Computed values

alpha-quartz silicon dioxide (space group P3221) was studied in RPBE (remark: doubtful: it includes the strain energy of another functional's geometry), where its E − E(C2221) equals 16.68 meV atom⁻¹.